Computed values

Within r2SCAN, Tl2NpTa3O12 in R-3m is found to have a n(Np 5f) per atom summed over filled states of 3.5, a DOS-weighted average of E − E_VBM over occupied Np 5f states of -2.48 eV, a n(Ta 5d) per atom summed over filled states of 2.3, a DOS-weighted average of E − E_VBM over occupied Ta 5d states of -3.68 eV, a n(O 2p) per atom summed over filled states of 4.7 and a DOS-weighted average of E − E_VBM over occupied O 2p states of -2.36 eV. Within r2SCAN+U, PuRbO3 in No. 221 is found to have a n(O 2p) per atom summed over filled states of 4.7 and a DOS-weighted average of E − E_VBM over occupied O 2p states of -2.04 eV. HgRbGeSe3 in No. 12 was studied in r2SCAN+rVV10, where its n(Ge 4p) per atom summed over filled states equals 2.4, its n(Se 4p) per atom summed over filled states equals 4.7 and its DOS-weighted average of E − E_VBM over occupied Se 4p states equals -2.15 eV. Cu2Li3Ge2 in No. 166 was studied in r2SCAN, where its n(Cu 3d) per atom summed over filled states equals 9.7, its occupied Cu 3d band centre relative to E_F equals -3.49 eV, its n(Ge 4s) per atom summed over filled states equals 1.6, its occupied Ge 4s band centre relative to E_F equals -8.72 eV, its n(Ge 4p) per atom summed over filled states equals 3.6 and its occupied Ge 4p band centre relative to E_F equals -3.00 eV. potassium fluotantalate in No. 62 was studied in r2SCAN, where its n(K 3p) per atom summed over filled states equals 6.0, its DOS-weighted average of E − E_VBM over occupied K 3p states equals -9.10 eV, its n(Ta 5d) per atom summed over filled states equals 2.0, its DOS-weighted average of E − E_VBM over occupied Ta 5d states equals -3.32 eV, its n(F 2p) per atom summed over filled states equals 5.6 and its DOS-weighted average of E − E_VBM over occupied F 2p states equals -1.63 eV. Within r2SCAN, ThNi5 in P6/mmm is found to have a n(Th 6d) per atom summed over filled states of 3.1, an occupied Th 6d band centre relative to E_F of -3.19 eV, a n(Th 5f) per atom summed over filled states of 0.7, an occupied Th 5f band centre relative to E_F of -2.01 eV, a n(Ni 3d) per atom summed over filled states of 8.8 and an occupied Ni 3d band centre relative to E_F of -2.03 eV. Within r2SCAN, Ni5B2 in No. 15 is found to have a n(Ni 3d) per atom summed over filled states of 8.8, an occupied Ni 3d band centre relative to E_F of -2.17 eV, a n(B 2p) per atom summed over filled states of 2.8 and an occupied B 2p band centre relative to E_F of -4.82 eV. Ba7SrTi8O24 in I4mm was studied in r2SCAN, where its n(Ba 5p) per atom summed over filled states equals 5.9, its DOS-weighted average of E − E_VBM over occupied Ba 5p states equals -10.23 eV, its n(Ti 3d) per atom summed over filled states equals 2.0, its DOS-weighted average of E − E_VBM over occupied Ti 3d states equals -3.10 eV, its n(O 2p) per atom summed over filled states equals 5.1 and its DOS-weighted average of E − E_VBM over occupied O 2p states equals -2.19 eV.